DFT results

rhombohedral Zn4Cd3Se7 [#146], neutral vacancy on the Se sublattice (next to 2 Cd and 2 Zn), periodic cell with 28 atoms; HSE06 hybrid DFT; average outward displacement of the defect's nearest neighbors -0.141 Å; largest host-atom relaxation distance 0.732 Å
trigonal Eu2O2S(10-11) [#164], 11.9-Å-thick slab; HISS (remark: doubtful: it includes the strain energy of another functional's geometry); surface energy σ 1.7 J/m2
tetragonal BiSO(100) [#139], 7.8-Å-thick slab; GGA-PBEsol; calculated band gap 0.8 eV
orthorhombic Au5Hf [#65]; r2SCAN meta-GGA; density of states N(E) averaged over approximately EF ± 0.2 eV 0.413 states/eV per atom
orthorhombic GaTi3C [#65], neutral Ti-on-Ga antisite defect, periodic cell with 30 atoms; HSE06 hybrid DFT; density of states N(E) averaged over approximately EF ± 0.4 eV 0.468 states/eV per atom
rhombohedral AlZr6O [#148]; r2SCAN+D3(BJ)-ATM; density of states N(E) averaged over approximately EF ± 0.4 eV 0.827 states/eV per atom
orthorhombic WP; rMS-RPBEl; density of states N(E) averaged over approximately EF ± 0.2 eV 0.374 states/eV per atom
tetragonal SnZnNb14 [#123], W at the Nb position (site 1 of 5), 1 of 28 replaced; GGA-PBEsol; energy of substitution -0.1 eV
tetragonal InCu3(100) [#139], 5.7-Å-thick slab; HSE06 hybrid DFT; WF 4.3 eV
tetragonal CdCu2GeTe4 [#121], Mn at the Cd position, 1 of 5 replaced; GGA-PBEsol; energy of substitution 0.9 eV
monoclinic Ge5Si [#12]; GFN1-xTB (tight binding); calculated occupied-unoccupied gap 0.185 eV
orthorhombic BiAg3Au4 [#51], neutral Au-on-Ag antisite defect (site 1 of 3), 32-atom host supercell, chemical potentials taken from the elemental phases; HSE06 hybrid DFT (remark: doubtful: it includes the strain energy of another functional's geometry); formation energy E_f 0.1 eV
orthorhombic Ga6Pt2Ni2La [#38]; OFR2 (remark: doubtful); energy relative to the composition-weighted average of LaPt4Ga6 and LaNi4Ga6 in their P-6m2 forms -2.693 meV per atom
Sn4SeS3 [P1]; r2SCAN+rVV10; energy relative to the composition-weighted average of SnS and SnSe in their Cmc21 forms 4.291 meV per atom
Y2NbIr3 [P63/mmc], Ta substituting for Nb, 1 in 6; TM; density of states N(E) averaged over approximately EF ± 0.4 eV 0.677 states/eV per atom
monoclinic Ni3Pt2Co(010) [#8], 7.9-Å-thick slab; r2SCAN+rVV10; magnetic moment 0.9 μ_B/atom
trigonal Bi2SrO6 [#162], Mg at the Bi position, 1 of 6 replaced; GGA-PBEsol; total magnetic moment per cell 3 Bohr magnetons; largest local spin magnetic moment μ_spin 0.442 Bohr magnetons
Ti2MoCu [Fm-3m]; GGA-PBEsol (remark: without LO-TO splitting); top zone-centre optical mode 257 cm-1
tetragonal AuRhNb(110) [#107], 11.9-Å-thick slab; r2SCAN+D3(BJ); calculated band gap 0.0 eV
Ga3Al5P5As3 [Cm], Cd substituting for Ga (site 3 of 3), 1 in 6; HSE06 hybrid DFT; calculated largest eigenvalue gap in the neighborhood of the Fermi level 1.337 eV; calculated occupied-unoccupied gap 0.000 eV
trigonal PtNbHfS6 [#156], neutral Pt-on-Nb antisite defect, 36-atom host supercell, chemical potentials taken from the elemental phases; rMS-RPBEl (remark: doubtful: it includes the strain energy of another functional's geometry); formation energy E_f 2.6 eV
FePt2Zn [P4/mmm]; SevenNet-0 (machine-learned potential); formation energy from the elements -0.3 eV atom⁻¹
orthorhombic ZnSiO3 [#62]; GGA-PBEsol; calculated band gap 3.7 eV
cubic ZnPdRhY [#216]; r2SCAN+D3(BJ)-ATM; density of states N(E) averaged over approximately EF ± 0.2 eV 0.502 states/eV per atom; average vF 4.411 10⁵ m/s
hexagonal TaSe2 [#187]; mBEEF; density of states N(E) averaged over approximately EF ± 0.4 eV 0.644 states/eV per atom
Pd6CuBi [P4/mmm], Sb substituting for Bi, 1 in 4; r2SCAN meta-GGA; density of states N(E) averaged over approximately EF ± 0.4 eV 0.833 states/eV per atom
orthorhombic Zn5Pt5La2 [#47]; LDA (VWN); density of states N(E) averaged over approximately EF ± 0.4 eV 0.469 states/eV per atom
tetragonal Al5Ir4Ta(110) [#123], 8.3-Å-thick slab; GGA-PBEsol; WF 4.9 eV
BaMg5Al2 [Immm]; r2SCAN+D3(BJ)-ATM; density of states N(E) averaged over approximately EF ± 0.4 eV 0.393 states/eV per atom
monoclinic Nb2Ti2C3(001) [#12], 10.5-Å-thick slab; r2SCAN meta-GGA; avg. NN distance rNN 2.098 Å; film thickness t from the outermost nuclear positions 8.924 Å; minimum distance between any two atoms 2.034 Å
tetragonal InCuAg4(110) [#123], 4.2-Å-thick slab; r2SCAN+D3(BJ) (remark: doubtful); density of states N(E) averaged over approximately EF ± 0.2 eV 0.398 states/eV per atom
monoclinic Mo2WTaSe8 [#8], Nb at the Mo position (site 1 of 2), 1 of 4 replaced; DFT-LDA (remark: doubtful: the cells may differ in a second way, such as a distortion that only some of them made, so their differences needn't come from the stated change); density of states N(E) averaged over approximately EF ± 0.4 eV 0.461 states/eV per atom